DFT results

formula	symmetry	case	expt.	theory	remark	result
In₁₀AlGaP₁₂	Cm, No. 8	-	-	PBEsol	-	me* 0.07 m_0
cadmium oxide	Pm3̄n, No. 223	(111) slab, 7.2 Å thick layer	CdO (Fm-3m): mean surface energy 0.5 J/m² (rough surface enthalpy from heat of dissolution of powder, heat of solution calorimetry)	r2SCAN	-	surface energy γ 0.7 J/m2
LaCoSb₂	P4/nmm, No. 129	neutral La vacancy, relative to the pure elements, supercell of 32 atoms	-	PET-OMat-S (machine-learned potential)	-	ΔEf 3.8 eV
BaIr₈P₄	I4/m, No. 87	(110) slab, 14.6 Å thick layer	-	LDA	-	DOS within ~0.2 eV of EF 0.428 states/eV per atom
MgCd4Se5	-	(010) film, about 9 Å thick ({110} on the underlying cubic axes), with Te for the outermost Se	-	GAM	-	calculated lowest direct band-gap energy E_dir 1.481 eV
rock-salt scandium monosulfide	Fm3̄m, No. 225	-	a = 5.199 Å (NaCl type, 298 K)	r2SCAN	-	lattice constant a 5.218 angstrom
LaBiO₄	P2₁/c, No. 14	-	-	r2SCAN	-	lattice constant a 7.946 angstrom; b 5.706 angstrom; length of lattice vector c 8.002 angstrom; β angle of the conventional unit cell 99.05 deg
Nb3Pd2	I4/mmm	-	-	HSEsol	-	DOS within ~0.4 eV of EF 0.600 states/eV per atom
BaAu₂In	R3̄m, No. 166	neutral Au vacancy, relative to the pure elements, supercell of 32 atoms	-	vdW-DF-cx	doubtful: it includes the strain energy of another functional's geometry	ΔEf 0.9 eV
Ni5GaAs	P4/mmm	Co substituting for As, 1 in 4	-	PBEsol	-	DOS within ~0.4 eV of EF 0.877 states/eV per atom; spin polarization near EF -23.32 %; cell spin magnetic moment 3.963 Bohr magnetons; maximum spin magnetic moment on a single atom 1.979 Bohr magnetons
MgZn3O4	C2/m	-	-	r2SCAN	-	lattice constant a 11.03 angstrom; b 6.511 angstrom; length of lattice vector c 5.520 angstrom; β angle of the conventional unit cell 90.07 deg
LiCa₅Zn₅Sn	Imm2, No. 44	-	-	PBEsol	-	cell volume per atom 23 Å³/atom
Zr3S	I-4	-	-	HSE06	-	DOS within ~0.4 eV of EF 0.586 states/eV per atom
Y3Zn2Ga	C2/m	-	-	PBEsol	-	cell volume per atom 22 Å³/atom
Pt₃Ag₅	P4/mmm, No. 123	neutral Ag vacancy (site 1 of 3), 32-site supercell	-	r2SCAN+D3(BJ)-ATM	doubtful	DOS within ~0.4 eV of EF 0.702 states/eV per atom
NbCo	Pnma	(001) surface, 7.5 Å film	-	LDA	-	DOS within ~0.2 eV of EF 1.000 states/eV per atom